Computed values

We ran PBE+U on Pt₄EuC in Pnma, #62 and found that its formation energy per atom is -0.24 eV atom⁻¹. When Sn₃Lu₅ in P6₃/mcm, #193 is calculated with PBEsol, the formation energy per atom is -0.71 eV atom⁻¹. We ran PBE+U on Fe₆Ti₂LiO₁₃ in P1, #1 and found that its formation energy per atom is -2.18 eV atom⁻¹. When PtNi2Fe3 in P3m1 is calculated with PBEsol, the formation energy per atom is -0.02 eV atom⁻¹.